Computed values

* Al5PAs4 (space group R3m), (11-20) surface, 8.0 Å film: PBE+D3 (remark: doubtful: it includes the strain energy of another functional's geometry) surface energy 0.92 J/m2
* ordered Hf0.5Zr0.25Ti0.25S2 (space group P2/m), atomically thin sheet, 1 layer: r2SCAN+rVV10 ionization potential 6.58 eV